compound  system  theory  remark  molecular adsorption energy (negative if bound) [eV]
bare amorphous HfO2  tetrakis(dimethylamido)hafnium adsorbed on a full inhibitor layer of aniline (bound by aniline → C6H6N* + H*; 1.7 per nm²), 1.19 nm² cell  r²SCAN+rVV10  not checked against measurements; one patch of a glass that a learned potential made  -1.80